crystal & system & method & remark & result \\
\hline
MeCHO adsorbed on Si0.5Ge0.5(100)-(2×1), with one H on each dimer atom & coverage 0.82 per nm², reacted: C2H5O (with H from the surface, on Si) & r2SCAN+rVV10 & not checked against measurements; one random arrangement of the alloy; other products may be lower & ΔE_ads, reactive, from the gas phase (exothermic < 0) -1.87 eV \\
CH2 adsorbed on Si-terminated CoSi2(111) & - & r2SCAN+rVV10//rev-vdW-DF2 & the same calculation in rev-vdW-DF2 missed its lab check & ΔE_f [CH4(g)/H2(g) reference] 0.76 eV \\
gaseous HCOCl⁺ & doublet, cation of: formyl chloride & ωB97X-D3(BJ) & - & distance between the carbon and oxygen atoms 1.226 Å; distance between the carbon and hydrogen atoms 1.109 Å; distance between the carbon and chlorine atoms 1.644 Å; Cl–C–H angle 122 degrees; Cl–C–O angle 122 degrees; H–C–O angle 116 degrees \\
gas-phase dissociative ionization e⁻ + allyl → C2H3 + CH2⁺ + 2 e⁻ & parent molecule: allyl radical & B2GP-PLYP-D3(BJ)//ωB97X-D3(BJ) & not checked against measurements & thermochemical threshold at 0 K 15.52 eV \\
non-crystalline In2O3 & O atom (bonded to 3 In; to 4 In without the defect; 2.72 Å from the defect) at interstitial H (charge -1; as a hydroxyl; nearest metals In at 2.6 Å, In at 2.7 Å, In at 2.7 Å, In at 2.8 Å and In at 2.9 Å) & LAK on r2SCAN geometries & such values missed their lab check; a learned potential made the glass; it may ionize in a larger cell; metals trap two of the electrons, and in HSE06 such forms are almost never as stable as charge +1 & ¹⁷O C_Q 3.47 MHz \\
amorphous In-Ga-Zn oxide (In:Ga:Zn = 10:1:1) & O atom (bonded to 3 In and 1 Zn; 2.70 Å from the defect) at interstitial H (charge -1; as a hydroxyl; nearest metals In at 2.6 Å, Zn at 2.6 Å, In at 2.7 Å, In at 2.8 Å and Zn at 2.9 Å) & r²SCAN & not checked against measurements; a learned potential made the glass; it may ionize in a larger cell; metals trap two of the electrons, and in HSE06 such forms are almost never as stable as charge +1; without the cell's charged background, about 0.2 eV higher per unit of positive charge; with the core hole its sign may differ & initial-state ΔBE(O 1s) vs. the O mean in the defect-free film 0.01 eV; initial-state ΔBE(O 1s) vs. the same atom without the defect 0.01 eV \\
aqueous half-reaction [FeCl(H2O)5]²⁺ + e⁻ ⇌ [FeCl(H2O)5]⁺ & - & ωB97M-V/SMD//B3LYP-D4 with 12 explicit outer waters & the method's mean absolute error on like measurements is 0.19 V & E°_red (vs. SHE) 0.95 V \\
an O vacancy in amorphous In-Zn oxide (In:Zn = 1:5) & Fermi level at the conduction band minimum, against ½O2 & HSE & a learned potential made the glass; not checked against measurements; some of its traps are shallow in r2SCAN, and may ionise in a larger cell & SD of E_form over sites (charge state 0) 0.21 eV \\